Calculated properties

With r2SCAN, we obtain for Al6As10Ga9P3Te2 (space group P1) (close pair) (remark: doubtful: a label or description may not fit the structure that was computed) a pair interaction energy E_int (negative values indicate attraction) of 0.091 eV.
Calculations on Cl2Se12Y21 (space group P1) (close pair) with SevenNet-l3i5 (machine-learned potential) yield a pair interaction energy E_int (negative values indicate attraction) of -0.016 eV.
Calculations on BrNb2Pt2S7 (space group Cm) (close pair) with HISS (remark: doubtful: it includes the strain energy of another functional's geometry) yield a pair interaction energy E_int (negative values indicate attraction) of 1.464 eV.
With PET-MAD-S 1.6 (machine-learned potential), we obtain for O9PbTi8 (space group R3m) (close pair) a pair interaction energy E_int (negative values indicate attraction) of -0.178 eV.
Calculations on B18SbY8 (space group C2/m) (close pair) with PET-OMat-S (machine-learned potential) yield a pair interaction energy E_int (negative values indicate attraction) of 0.169 eV.
Calculations on Al12As2GeP7Sb2 (space group P1) (far pair) with LDA (remark: doubtful: it includes the strain energy of another functional's geometry) yield a pair interaction energy E_int (negative values indicate attraction) of -0.018 eV.
With SCAN, we obtain for Fe4RuSi7 (space group Amm2) (far pair) (remark: doubtful: it includes the strain energy of another functional's geometry) a pair interaction energy E_int (negative values indicate attraction) of 0.546 eV.
Calculations on ordered Mg0.25Zn0.625Cd0.125Se (space group I-4m2) (far pair) with LDA (remark: doubtful: it includes the strain energy of another functional's geometry) yield a pair interaction energy E_int (negative values indicate attraction) of -0.029 eV.
Calculations on Ge2Si13Yb9 (space group P1) (close pair) with PET-OMat-S (machine-learned potential) yield a pair interaction energy E_int (negative values indicate attraction) of -0.228 eV.
With HSE06, we obtain for Ga19N9P12Pb2 (space group Cm) (middle pair) (remark: doubtful: it includes the strain energy of another functional's geometry) a pair interaction energy E_int (negative values indicate attraction) of -0.287 eV.
With GAM, we obtain for Al10As9Ga3P6Zn2 (space group Cm) (far pair) (remark: doubtful: it includes the strain energy of another functional's geometry) a pair interaction energy E_int (negative values indicate attraction) of 0.013 eV.
Calculations on In2Al6SnSb7 (space group Imm2) (far pair) with SCAN+rVV10 (remark: doubtful: it includes the strain energy of another functional's geometry) yield a pair interaction energy E_int (negative values indicate attraction) of -0.237 eV.
With optPBE-vdW, we obtain for La6Cu3Zn10In2Ga9 (space group P2) (close pair) (remark: doubtful: it includes the strain energy of another functional's geometry) a pair interaction energy E_int (negative values indicate attraction) of 0.083 eV.
With SG4, we obtain for BiCd7Se8 (space group P-4m2) (far pair) (remark: doubtful: it includes the strain energy of another functional's geometry) a pair interaction energy E_int (negative values indicate attraction) of 0.162 eV.
With PET-OMat-S (machine-learned potential), we obtain for Al4Pd9Pt (space group P1) (far pair) a pair interaction energy E_int (negative values indicate attraction) of 0.135 eV.
With PBEsol, we obtain for Au7Cu8V (space group Fmmm) (close pair) (remark: doubtful) a pair interaction energy E_int (negative values indicate attraction) of -0.139 eV.
Calculations on Ac4Mg2NNi2O11 (space group P4/mmm) (middle pair) with PBEsol (remark: doubtful: the reference from which the result counts may be unsound) yield a pair interaction energy E_int (negative values indicate attraction) of 0.061 eV.
Calculations on Ti8Nb2C7N (space group Cc) (far pair) with HSE06 (remark: doubtful: it includes the strain energy of another functional's geometry) yield a pair interaction energy E_int (negative values indicate attraction) of -0.022 eV.
Calculations on Ir4NbSn7 (space group Fd-3m) (far pair) with MACE-MPA-0 (machine-learned potential) yield a pair interaction energy E_int (negative values indicate attraction) of 0.783 eV.
Calculations on Al7GeMg4 (space group C2) (middle pair) with HSE06 (remark: doubtful: it includes the strain energy of another functional's geometry) yield a pair interaction energy E_int (negative values indicate attraction) of 0.058 eV.
With LDA, we obtain for GaIr2Mn3Pt10 (space group Pmm2) (far pair) (remark: doubtful: it includes the strain energy of another functional's geometry) a pair interaction energy E_int (negative values indicate attraction) of 0.115 eV.
With LDA, we obtain for ordered Ge1.5Si15.5Ga (space group Fmm2) (far pair) (remark: doubtful: it includes the strain energy of another functional's geometry) a pair interaction energy E_int (negative values indicate attraction) of 0.055 eV.
With PBEsol, we obtain for Ba3O8PTi3 (space group P1) (far pair) (remark: doubtful) a pair interaction energy E_int (negative values indicate attraction) of -1.117 eV.
With r2SCAN, we obtain for Pb5S4Se4Sn2Tl (space group P-1) (far pair) a pair interaction energy E_int (negative values indicate attraction) of 0.075 eV.